Computed values

According to DFT (PBEsol), the (001) surface of CoPt2 (I41/amd) (11.4 Å film) has a work function of 5.38 eV.
At the DFT (PBEsol) level, the (10-10) surface plane of YCuZn (P-62m) (18.3 Å slab) shows a work function of 3.27 eV.
According to DFT (PBEsol), the (001) surface plane of HfCrSi (Pnma) (11.7 Å slab) has a work function of 4.27 eV.
According to DFT (PBEsol), the (110) surface plane of CsRbAuP (Ama2) (12.2 Å slab) has a work function of 1.97 eV.
At the HSE06 hybrid DFT level, the (10-11) surface of Ti8Ta6Al (R-3) (11.8 Å film) shows a work function of 3.54 eV.
According to r2SCAN meta-GGA, the (110) surface plane of Mg3TaPd4 (P4/mmm) (10.3 Å slab) has a work function of 4.11 eV.
At the r2SCAN meta-GGA level, the (110) surface plane of Ti2WAl (Fm-3m) (4.5 Å slab) shows a work function of 3.92 eV.
According to HSE06 hybrid DFT, a (010) film of La3In2 (thickness of about 7 Å, with substitution of the outermost In by Pb) has a work function of 4.03 eV.
According to DFT (PBEsol), the (100) surface plane of LaZnSi (I-4m2) (8.5 Å slab) has a work function of 3.41 eV.
According to DFT (PBEsol), the (100) surface of Mg3MnO4 (I4/mmm) (8.5 Å film) (remark: not the ground state; doubtful) has a work function of 2.19 eV.
At the r2SCAN meta-GGA level, a (100) film of Sc4GeS3 (about 8 Å thick, with In for the outermost Sc) shows a work function of 3.77 eV.
According to HSE06 hybrid DFT, the (100) surface plane of Ag8Sb (I4/mmm) (8.7 Å slab) (remark: doubtful) has a work function of 4.22 eV.
At the HISS level, the (100) surface plane of Zr2PtGa2 (P4/mbm) (13.0 Å slab) shows a work function of 3.54 eV.
At the HISS level, the (100) surface of Co3Ag2Cu2 (I4mm) (6.6 Å film) shows a work function of 4.21 eV.
At the DFT (PBEsol) level, a (100) film of TiPdNiAu (about 8 Å thick, with Cu for the outermost Au) shows a work function of 4.38 eV.
At the r2SCAN+rVV10 level, the (110) surface of CrRh (P4/mmm) (11.1 Å film) shows a work function of 4.59 eV.
According to HSE06 hybrid DFT, a (110) film of Ba3Ga2 (thickness of about 12 Å, with substitution of the outermost Ba by Ca) has a work function of 2.49 eV.
According to HSE12, the (10-10) surface of FeAl6Ge2 (P-62m) (17.5 Å film) (remark: doubtful) has a work function of 3.98 eV.
According to r2SCAN meta-GGA, the (10-11) surface of Pd2Te3 (R-3c) (11.5 Å film) has a work function of 5.04 eV.
According to DFT-LDA, the (110) surface of TiRuCoAl (F-43m) (8.3 Å film) has a work function of 4.77 eV.
At the optB86b-vdW level, the (100) surface plane of Pd5Au2Zn2 (C2/m) (11.2 Å slab) shows a work function of 4.99 eV.
At the r2SCAN+SOC level, the (001) surface plane of rock-salt thorium monocarbide (Fm-3m) (13.2 Å slab) shows a work function of 2.73 eV.
At the r2SCAN meta-GGA level, the (100) surface of BaSrBiF2 (I4mm) (6.2 Å film) shows a work function of 2.77 eV.
At the r2SCAN+SOC level, the (110) surface plane of Ba2As (Fm-3m) (16.4 Å slab) shows a work function of 2.41 eV.